Computed values

Formula & Space group & Method & Result \\
\hline
Rb$_2$CmF$_6$ & #189 & r2SCAN & nearest neighbours (Cm–F) 2.22 Å; nearest neighbours (Rb–F) 2.75 Å \\
RbSb(CO3)2 & C2/c & r2SCAN & volume 15.8 Å³/atom \\